Simulation summary

Crystal, Space group, Case, Theory, Remark, ⁹¹Zr principal hyperfine coupling constant of smallest magnitude [MHz], ⁹¹Zr principal hyperfine coupling constant of intermediate magnitude [MHz], ⁹¹Zr principal hyperfine coupling constant of largest magnitude [MHz]
monoclinic ZrO2, P21/c, "vacancy of O next to a vacancy of Zr, charge -3, spin 1/2, on the O site with 3 Zr at a mean 2.09 Å, about C1 symmetry, nucleus: Zr with 7 O at 2.06 to 2.28 Å, 3.39 Å from the atom with the most spin", HSE06, "hardly checked against measurements for such a metal; much of the isotropic part may be the PAW potential's error; the isotropic part is numerically unsure by about 3 MHz; the orbital term is left out, and may be large; the isotropic part lacks core polarization", -9.06, -10.4, -11.2